DFT results

At the HSE06 level, interstitial O near the interface of SiO2 on Si3N4 (5.8 Å into the amorphous SiO2 from interface 1, bonded to 1 O + 1 Si at charge 0, bonded to 2 Si at charge -2) (remark: one site in one model; one charge is only metastable; the defect moves or rebonds away from this site; its depth differs with its charge; this method missed its lab check) shows an E(-1/-2) − EV, with EV of amorphous Si3N4 of -0.44 eV, an energy from the -1/-2 transition level up to the amorphous Si3N4 CBM of 4.89 eV, an E(-1/-2) − EV, with EV of amorphous SiO2 of 1.94 eV and an energy from the -1/-2 transition level up to the amorphous SiO2 CBM of 5.53 eV. According to HSE06, V_N defect in the interface region of a-Al2O3 on a-Si3N4 (a-Si3N4 side, 4.1 Å from interface 2, site with 2 Si nearest neighbors) (remark: one site in one model; the glass itself may hold the carrier; its rebonding leaves an atom further out short of a bond; not converged with the cell's size; this method missed its lab check) has an E(+3/+1) − EV, with EV of amorphous Si3N4 of 0.31 eV, an energy from the +3/+1 transition level up to the amorphous Si3N4 CBM of 4.13 eV, an E(+3/+1) − EV, with EV of amorphous Al2O3 of 2.44 eV and an energy from the +3/+1 transition level up to the amorphous Al2O3 CBM of 3.00 eV.